compound; space group; system; theory; remark; result
electron-induced heterolytic cleavage BrCN → CBr⁻ + N⁺ in the gas phase; -; parent molecule: cyanogen bromide; CCSD(T)//ωB97X-D3(BJ); not checked against measurements; reaction threshold energy from thermochemistry at 0 K 20.98 eV
Nb4V2Si5; Ibam; r2SCAN structure, axes c < a < b; r²SCAN + Boltzmann transport with a constant relaxation time; "this method missed its lab check on Hall coefficients for a constant mean free path; a component's sign depends on the scattering that is assumed"; "ordinary RH at 295 K (H ∥ a, low-field limit, negative if electron-like) -4.90 ×10⁻¹⁰ m³/C; ordinary Hall coefficient for B ∥ b and ωcτ ≪ 1 at 295 K (RH < 0 for electrons) -3.61 ×10⁻¹⁰ m³/C; normal Hall coefficient at 295 K in a weak magnetic field parallel to c (negative for n-type conduction) -1.18 ×10⁻¹⁰ m³/C; ordinary ⟨RH⟩ (295 K, B → 0, orientation average) -3.23 ×10⁻¹⁰ m³/C"
Langmuir–Hinshelwood step H* + Sc(CH3CH(CH2)CH3)Br2* → CH3CH(CH3)CH3* + ScBr2* on Al3Sc(111) (Al/Sc-terminated); -; -; rev-vdW-DF2; "the saddle is only one stage's, and another may be higher; DFT didn't follow the whole path"; "dTS(Sc-C), breaking bond 2.33 angstrom; carbon-hydrogen distance in the activated complex (bond being formed) 1.63 angstrom; ν_imag of the transition state (magnitude, slab frozen) 847 1/cm; net Bader charge on the adsorbate in the activated complex -0.68 e; ZPE correction to Ea,fwd -0.01 eV"
CaCu; P2_1/m; structure optimized with r2SCAN, axes chosen so that c > a > b; GGA-PBEsol; -; Fermi velocity averaged over the Fermi surface 5.20 ×10⁵ m/s
methyl-terminated amorphous SiO2 with residual OH (2.8 Si-CH3 and 1.4 OH per nm²), a model of SiOCH; -; "reaction O-H* + Ru(EtCp)2 → O-Ru(EtCp)* + EtCpH (Ru(EtCp)2 = bis(ethylcyclopentadienyl)ruthenium) at a full inhibitor layer of methanesulfonic acid (bound by MeSO3H + OH* → CH3SO3* + H2O; 0.7 per nm²), lateral cell area 1.45 nm², under 10 Pa of gas"; transition-state theory on r²SCAN+rVV10; "not checked against measurements; one patch of a glass that a learned potential made; the slab may have a lower form; with estimated vibrations"; "common logarithm of the net per-site reaction rate in s⁻¹ at 150 °C, competition from other reactions ignored -23.7; common logarithm of the net per-site reaction rate in s⁻¹ at 250 °C, competition from other reactions ignored -18.5; common logarithm of the net per-site reaction rate in s⁻¹ at 350 °C, competition from other reactions ignored -15.3"
the gas-phase ion-pair formation e⁻ + HfCl2(NH3) → HfCl2⁻ + NH3⁺ + e⁻; -; -; r²SCAN-D4//ωB97X-D3(BJ); not checked against measurements; reaction threshold energy from thermochemistry at 0 K 9.63 eV
the reaction CH* → C* + H* on Rh(211); -; -; harmonic transition-state theory on optB88-vdW//rev-vdW-DF2; the same calculation in rev-vdW-DF2 missed its lab check on barriers; "log10 of the forward rate coefficient in s⁻¹ at 200 °C 5.8; log10 of the forward rate coefficient in s⁻¹ at 300 °C 7.1; log10 of the forward rate coefficient in s⁻¹ at 400 °C 8.0; log10 kb (s⁻¹ per site, unit coverages) at 300 °C 5.4"
Li atom dissolved interstitially in amorphous Si3N4; -; Fermi level at the middle of the band gap; HSE06 on r²SCAN geometries; "not checked against measurements; a learned potential made the glass; the guest binds to a flaw of the glass in some cells"; equilibrium charge state 1 e
O vacancy binding two H atoms in amorphous In-Ga-O (In:Ga = 2:1); -; mean across sites; HISS; "a learned potential made the glass; not checked against measurements; in r2SCAN it would probably ionise first at most sites"; Ea,min of a single metal-to-metal H hop, q = 0 0.98 eV
Mg2Tl; P-62m; DFT-r2SCAN optimised crystal structure; r²SCAN + SOC; -; Fermi velocity averaged over the Fermi surface 8.98 ×10⁵ m/s
three-step thermal ALD of Ir on the Ir(111) surface with sequential Ir(CH2CHCH2)3, NH3 and H2 exposures; -; doses: 10 Pa for 2 s then 100 Pa for 10 s then 100 Pa for 10 s, with 5 s purges; a mean-field microkinetic model on rev-vdW-DF2 (worse than guessing on published processes); "this model missed its lab check; the precursor already loosens a ligand as it lands; the model has no sink for the precursor's carbon, so any that stays limits growth; unlimited, CVD-like growth from an endless supply of gas, with solid C favoured"; net Ir GPC at 400 °C 1.7 atoms/nm²
Ge; -; substitutional zirconium dopant, using measured cell parameters, net charge 0; r²SCAN; -; "average Bader charge of 3 Ge atoms 2.6 Å from the defect center -0.33 e; Bader charge of one Ge atom 2.9 Å from the defect center -0.11 e; average Bader charge of 3 Ge atoms 3.2 Å from the defect center -0.14 e; average Bader charge of 3 Ge atoms 3.8 Å from the defect center -0.02 e; average Bader charge of 5 Ge atoms 4.3 Å from the defect center 0.01 e"
tBuNH2 adsorbed on bare TiN(100); -; molecularly adsorbed at 0.86 per nm²; r²SCAN+rVV10; this method missed its lab check; adsorption energy (negative if bound) -1.21 eV
gas-phase reaction RhCp(chd) + NH3 → Rh(NH2)(chd) + CpH; -; chd: 1,3-cyclohexadiene; ωB97M(2)//ωB97M-V; "not checked against measurements; the saddle lies below the separated products; the barrier from the reactants' complex may be much higher"; one-step activation enthalpy at 298 K relative to the separated reactants 176.1 kJ mol⁻¹
(-111)-oriented monoclinic ZrO2 after surface hydroxylation (4.5 × 10¹⁴ OH/cm² in bridging sites); -; "O atom (in HO2; bonded to O, and to 2 Zr of the surface; accepting an H bond from O) of reacted H2O2 (split into HO2 (on Zr) and H (on O)), θ = 0.75 nm⁻²"; r²SCAN on r²SCAN+rVV10 geometries; other products may be lower; initial-state Bader charge of O (no core hole) -0.68 e
L21 ScCu2Ga; -; DFT-r2SCAN optimised crystal structure; GGA-PBEsol; -; "specific Sharvin conductance, (001) plane 0.570 ×10¹⁵ S/m²; specific Sharvin conductance, (110) plane 0.580 ×10¹⁵ S/m²; specific Sharvin conductance, (111) plane 0.616 ×10¹⁵ S/m²"
P63mc 4H-SiC with 6.25% Ga occupancy of the C sublattice (3.0×10²¹ cm⁻³); -; ordered array of neutral impurities on hexagonal (h) sites, 4 nearest-neighbor Si, pure host's r2SCAN lattice, local symmetry 3m, spin-orbit coupling neglected; r²SCAN; "not checked against measurements; another form is close in energy, and other methods may prefer it"; "total magnetic moment per dopant 0.34 μ_B; atom-resolved magnetic moment M(Ga) 0.10 μ_B; magnetic moment on the nearest neighbors of Ga 0.07 μ_B"
RuAl(110) (clean surface); -; "surface Ru atom (bonded to H, 6 Al and 4 Ru, and to C of the adsorbate; 0.1 Å above the adsorbate-free surface's top heavy atom; one of 2 alike) beside intact adsorbed MgCp2, θ = 1.00 nm⁻²"; r²SCAN ΔSCF on r²SCAN+rVV10 geometries; "its lab check passed, but had no case like this; partly dissociated, with a bond stretched by over 18%; at best metastable, as a reacted form is lower"; "ΔEB(Ru 3d5/2) relative to the substrate line 0.03 eV; Ru 3d5/2 BE shift from the substrate line (initial-state part only) 0.09 eV; screening component of the substrate-referenced ruthenium 3d5/2 binding-energy shift -0.06 eV"
GaN; -; interstitial titanium atom, charge +1, spin 3/2, about C3v symmetry, nucleus: Ga with 4 N at 1.92 to 1.95 Å, 4.08 Å from the atom with the most spin, mean of 3 alike; HSE; "the ground state is unsure; the isotropic part lacks core polarization"; "⁶⁹Ga isotropic hyperfine coupling -8.40 MHz; dipolar hyperfine coupling T(⁶⁹Ga) (A∥ = A_iso + 2T) -0.59 MHz"
Si(OH)3-SnH3 + CH3C(O)OOH reaction in water (Si-Sn bond oxidation, cluster model of SiGeSn); -; 3 more waters included explicitly, 1 mol dm⁻³ etchant, oxidation proceeds stepwise; ωB97M-V/SMD//B3LYP-D4; this method missed its lab check; product complex (PC) electronic energy relative to infinitely separated reactants -535.1 kJ mol⁻¹
perovskite SrTiO3:Ba (1 Ba_Sr per 4 f.u.); -; stress-free, space group Pm, pseudocubic axes a ≤ b ≤ c; r²SCAN+rVV10; "not checked against measurements; a lower form of the perovskite cell exists; the cell is polar, so this may be a frozen ferroelectric's response; omits the quantum motion that keeps real SrTiO3 non-polar; includes local shifts around the defects"; ionic polarization calculated from formal charges 14.2 μC cm⁻²
Sr3Tl5; Cmcm; structure optimized with r2SCAN, axes chosen so that c > a > b; r²SCAN + SOC; -; "specific Sharvin conductance, (001) plane 0.161 ×10¹⁵ S/m²; specific Sharvin conductance, (100) plane 0.170 ×10¹⁵ S/m²; specific Sharvin conductance, (010) plane 0.191 ×10¹⁵ S/m²; specific Sharvin conductance, (110) plane 0.188 ×10¹⁵ S/m²; specific Sharvin conductance, (101) plane 0.170 ×10¹⁵ S/m²; specific Sharvin conductance, (011) plane 0.183 ×10¹⁵ S/m²"
slab of Si(110) whose top-layer atoms are each capped with one H; -; etch step (*Si)(*SiH)2SiH + HF(g) + H2O(g) → (*Si)(*SiH)2SiF + H2(g) + H2O(g) (HF replacing H, with H2O as the proton's relay), in-plane cell area of 1.25 nm²; HSE06-D3(BJ)//r²SCAN+rVV10; r2SCAN+rVV10 missed its lab check on barriers; "activation barrier relative to the adsorbed reactants 1.36 eV; transition-state energy relative to the separated reactants 0.71 eV; reverse barrier height measured from the adsorbed product state 1.82 eV"
clean monoclinic HfO2(-111) surface; -; "etch step *HfF + HF(g) → *HfF-F + H (on 1 O) (HF splitting its H-F bond; once the site has reacted with 1 HF), cell area 1.31 nm²"; r²SCAN+rVV10; -; "zero-point energy change upon adsorption prior to reaction 0.06 eV; difference in zero-point vibrational energy between the product and the separated reactants 0.12 eV"